First-principles data

Q: What does DFT (r2SCAN) give for LaPdAuInSb (P4/nmm)?
A: The net magnetization is 0.00 Bohr magnetons per atom.

Q: What does DFT-PBE give for CsCr3Te3 (P63/m)?
A: The net magnetization is 0.00 Bohr magnetons per atom.

Q: What does r²SCAN+U give for Sr3Ni2O4(PO4)2 (C2/m, #12)?
A: The net magnetization is 0.04 Bohr magnetons per atom.

Task: estimate the r²SCAN+rVV10 result for CsCuZnSe2 (Cccm).
Answer: net magnetization 0.00 Bohr magnetons per atom

Q: What does DFT (r2SCAN) give for LuCo3 (R-3m, #166)?
A: The net magnetization is 1.06 Bohr magnetons per atom.

Task: estimate the r²SCAN+rVV10 result for InAl2Sb3 (Imm2, #44).
Answer: net magnetization 0.00 Bohr magnetons per atom

Q: What does DFT (r2SCAN) give for BaV2H6 (Fd-3m, #227)?
A: The net magnetization is 0.00 Bohr magnetons per atom.

Task: estimate the DFT (r2SCAN) result for SrPd3Ge2 (P6/mmm, #191).
Answer: net magnetization 0.00 Bohr magnetons per atom

Task: estimate the DFT (r2SCAN) result for K2LiVO4 (C2/m).
Answer: net magnetization 0.00 Bohr magnetons per atom

Q: What does r²SCAN+rVV10 give for VSBr (P-3m1, #164) (remark: the magnetic order is undecided)?
A: The net magnetization is 0.67 Bohr magnetons per atom.

Task: estimate the r²SCAN+U result for thallium cobalt trichloride (TlCoCl3) (P63/mmc, #194).
Answer: net magnetization 0.00 Bohr magnetons per atom

Q: What does DFT (r2SCAN) give for Nb5Rh3C (P63/mcm, #193)?
A: The net magnetization is 0.00 Bohr magnetons per atom.